DFT results

Formula & Space group & System & Functional & Remark & Result \\
\hline
NbMo & #65 & (100) facet, 9.7 Å thick film & DFT (PBE) & - & DOS near E$_F$ (about ±0.2 eV) 1.317 states/eV per atom \\
TiMoN$_2$ & #164 & (10-10) facet, 9.8 Å thick film & DFT (PBE) & - & DOS near E$_F$ (about ±0.2 eV) 0.469 states/eV per atom \\
GaAl6 & C2/m & (100) surface, 9.4 Å film & DFT (PBEsol) & - & DOS near E$_F$ (about ±0.2 eV) 0.394 states/eV per atom \\
Ta$_3$S$_5$Te & #8 & 2D sheet, 1 monolayer & optB88-vdW & doubtful & DOS near E$_F$ (about ±0.2 eV) 0.327 states/eV per atom \\
tetragonal WSi$_2$ & - & (100) facet, 9.7 Å thick film & WC & - & DOS near E$_F$ (about ±0.2 eV) 0.523 states/eV per atom \\
MoSi2-type Au$_2$Al & #139 & - & DFT (PBEsol) & - & DOS near E$_F$ (about ±0.2 eV) 0.236 states/eV per atom; average electron speed at the Fermi level 11.58 10⁵ m/s \\
body-centered cubic W & - & (111) facet, 3.6 Å thick film & DFT (PBEsol) & - & DOS near E$_F$ (about ±0.2 eV) 1.734 states/eV per atom \\
Ni$_3$Sn & #194 & (0001) facet, 10.5 Å thick film & DFT (PBEsol) & doubtful & DOS near E$_F$ (about ±0.2 eV) 0.837 states/eV per atom \\
CSi7 & P3m1 & - & WC & - & DOS near E$_F$ (about ±0.2 eV) 0.100 states/eV per atom \\
CaBeZnGe2 & P4/nmm & (100) surface, 6.1 Å film & DFT-LDA & - & DOS near E$_F$ (about ±0.2 eV) 0.430 states/eV per atom \\
MgFe2O3 & - & (001) film, about 13 Å thick, with Ni for the outermost Fe & DFT (PBEsol) & doubtful & DOS near E$_F$ (about ±0.2 eV) 0.559 states/eV per atom; DOS spin polarization near E$_F$ -70.58 % \\
Pd & - & slab cut parallel to the (10-10) plane, approx. thickness 9 Å, Ni instead of the outermost Pd & DFT (PBEsol) & - & DOS near E$_F$ (about ±0.2 eV) 1.774 states/eV per atom; DOS spin polarization near E$_F$ -66.04 %; highest spin magnetic moment among all atomic sites 0.865 Bohr magnetons \\
HfTiSi$_2$ & #26 & (010) facet, 10.3 Å thick film & DFT (PBE) & - & DOS near E$_F$ (about ±0.2 eV) 0.708 states/eV per atom \\
HfMoN$_2$ & #187 & (11-20) facet, 5.9 Å thick film & vdW-DF-C09 & - & DOS near E$_F$ (about ±0.2 eV) 0.904 states/eV per atom \\
Cu & Fm-3m & (110) surface, 6.2 Å film & DFT (PBEsol) & - & DOS near E$_F$ (about ±0.2 eV) 0.271 states/eV per atom \\
YNbSe4 & P2/m & sheet, 2 layers & optB88-vdW & doubtful & DOS near E$_F$ (about ±0.2 eV) 0.166 states/eV per atom \\
δ-NbNi$_3$ & - & (100) facet, 4.3 Å thick film & DFT-LDA & - & DOS near E$_F$ (about ±0.2 eV) 0.828 states/eV per atom \\
CoFe & - & slab cut parallel to the (110) plane, around 10 Å in thickness & DFT (PBEsol) & - & DOS near E$_F$ (about ±0.2 eV) 0.662 states/eV per atom; DOS spin polarization near E$_F$ -52.13 %; highest spin magnetic moment among all atomic sites 2.851 Bohr magnetons \\
ZrTiGeSi$_3$ & #5 & (100) facet, 8.7 Å thick film & DFT (PBE) & - & DOS near E$_F$ (about ±0.2 eV) 0.473 states/eV per atom \\
HfTa$_2$C$_3$ & #71 & - & DFT (PBEsol) & - & DOS near E$_F$ (about ±0.2 eV) 0.283 states/eV per atom \\
RuCo & P2/m & (001) surface, 19.1 Å film & DFT (PBE) & - & DOS near E$_F$ (about ±0.2 eV) 1.455 states/eV per atom; DOS spin polarization near E$_F$ -7.95 %; highest spin magnetic moment among all atomic sites 1.488 Bohr magnetons \\
ZrNi & - & slab cut parallel to the (001) plane, approx. thickness 8 Å, Pt instead of the outermost Ni & DFT-LDA & - & DOS near E$_F$ (about ±0.2 eV) 0.913 states/eV per atom \\
Hf$_2$CSi & #31 & (100) facet, 6.4 Å thick film & r²SCAN+rVV10+SOC & - & DOS near E$_F$ (about ±0.2 eV) 0.319 states/eV per atom \\
In$_3$NPAs & #156 & - & DFT-LDA & - & DOS near E$_F$ (about ±0.2 eV) 0.115 states/eV per atom \\